Simulation summary

(001) orthorhombic Ru₂Zn₃Sn₂ surface (Pnma), Sn-terminated, with Zn beneath; DFT (r2SCAN); surface energy σ 1.36 J/m²
(101̄1) hexagonal BaPd₃Cu₂ surface (P6/mmm), terminated by a half layer of Pd, with Cu beneath; DFT (r2SCAN); surface energy σ 1.35 J/m²
(101̄) monoclinic BaMn₃(P₂O₇)₂ surface (P2₁/c), terminated by a half layer of O, with Mn, a half layer of O, a half layer of O, P, a half layer of O and O beneath; r²SCAN+U; surface energy σ 0.80 J/m²
(101̄0) hexagonal ZrCuGa surface (P6₃/mmc), CuGa-terminated, with 2 Zr beneath; DFT (r2SCAN); surface energy σ 2.11 J/m²
ScRe2 (P63/mmc), (10-10) surface, ending in Sc2Re over 2 Re; DFT (r2SCAN); surface energy σ 2.68 J/m²
(101) tetragonal Sc₃Ag₄ surface (I4/mmm), terminated by a half layer of Sc, with Ag and Sc beneath; DFT (r2SCAN); surface energy σ 1.47 J/m²
(101̄1) C40 chromium disilicide surface (P6₂22), terminated by a half layer of Si, with Si beneath; DFT (r2SCAN); surface energy σ 2.35 J/m²
(010) monoclinic C₆H₈Cl₂O₄Pb₂ surface (P2₁/c), Cl-terminated, with Pb beneath; r²SCAN+rVV10; surface energy σ 0.28 J/m²
(010) orthorhombic Al₂Te₂Se surface (Imm2), AlTe-terminated, with Se beneath; r²SCAN+rVV10; surface energy σ 0.59 J/m²
(010) orthorhombic Ba₂GeS₄ surface (Pnma), S-terminated, with Ba₂GeS₂ beneath; r²SCAN+rVV10; surface energy σ 0.48 J/m²
(001) orthorhombic ScCoP surface (Pnma), Sc-terminated, with P beneath; DFT (r2SCAN); surface energy σ 2.02 J/m²
(111) cubic V₆SiSb surface (Pm3̄), terminated by a half layer of Si, with 3 V beneath; DFT (r2SCAN); surface energy σ 2.31 J/m²
(110) orthorhombic Tb₂Ni₂In surface (Cmmm), Tb-terminated, with Ni beneath; DFT (r2SCAN); surface energy σ 1.47 J/m²
(001) orthorhombic cesium lead bromide surface (Pnma), Br-terminated, with Cs beneath; r²SCAN+rVV10; surface energy σ 0.24 J/m²
(100) orthorhombic La₂OSe₂ surface (Pnma), Se-terminated, with La beneath; r²SCAN+rVV10; surface energy σ 0.59 J/m²
(101̄1) CaCu5-type SrCu₅ surface, terminated by a half layer of Cu, with Cu and SrCu₂ beneath; DFT (r2SCAN); surface energy σ 1.23 J/m²
(011) orthorhombic Ba₂Bi₃ surface (Immm), terminated by a half layer of Bi, with Ba beneath; r²SCAN+rVV10; surface energy σ 0.53 J/m²
(0001) trigonal Ni₂In₃ surface (P3̄m1), In-terminated, with Ni beneath; DFT (r2SCAN); surface energy σ 1.21 J/m²
Sc2AsS (R-3m), (10-11) surface, ending in half a plane of S over Sc; DFT (r2SCAN); surface energy σ 1.11 J/m²
rhombohedral manganese(III) sulfide (Mn₂S₃) (R3̄), (112̄6)-oriented surface, terminated by 3 S, with 4 Mn beneath; DFT (r2SCAN); surface energy σ 0.37 J/m²
(112̄0) hexagonal La₃FeSiS₇ surface (P6₃), terminated by a half layer of Fe₂Si₂S₂, with 2 S beneath; DFT (r2SCAN); surface energy σ 0.85 J/m²
(111) cubic Hf₃TaN surface (Pm3̄m), terminated by a half layer of N, with Hf₃Ta beneath; DFT (r2SCAN); surface energy σ 2.50 J/m²
(011) orthorhombic BaAg₂VS₄ surface (I222), terminated by a half layer of Ba, with S beneath; DFT (r2SCAN); surface energy σ 0.44 J/m²
NdPd2Si2 (I4/mmm), (103) surface, ending in Pd over Si; DFT (r2SCAN); surface energy σ 1.30 J/m²
(010) orthorhombic ordered Cs₀.₇₅Na₀.₂₅Pb surface (Cmcm), Cs-terminated, with 2 Pb beneath; DFT (r2SCAN); surface energy σ 0.19 J/m²
(001) monoclinic As₂TeSe₂ surface (C2/m), As-terminated, with Se and Te beneath; r²SCAN+rVV10; surface energy σ 0.25 J/m²
(100) B2 ScRh surface (Pm3̄m), terminated by a half layer of Sc, with Rh beneath; DFT (r2SCAN); surface energy σ 2.25 J/m²
(101̄0) hexagonal Mg₃Au surface (P6₃/mmc), terminated by a half layer of Mg, with Mg₂Au beneath; DFT (r2SCAN); surface energy σ 0.94 J/m²
(010) orthorhombic ordered Sr₁.₅Ca₁.₅Au₂ surface (Amm2), terminated by a half layer of Ca, with Sr beneath; DFT (r2SCAN); surface energy σ 0.65 J/m²
monoclinic As2Se3 (P21/c), (021) surface, ending in half a plane of Se over 2 As (out of As3Se2), Se (out of AsSe), AsSe (out of As2Se), Se, Se, As, half a plane of Se and 2 Se; r²SCAN+rVV10; surface energy σ 0.45 J/m²
(001) orthorhombic Mn₂B₃ surface (Cmcm), Mn₂B₃-terminated, with Mn₂B₃ beneath; DFT (r2SCAN); surface energy σ 2.88 J/m²
(112) tetragonal Ba₂Mn₃As₂O₂ surface (I4/mmm), terminated by a half layer of Mn, with Ba beneath; DFT (r2SCAN); surface energy σ 1.04 J/m²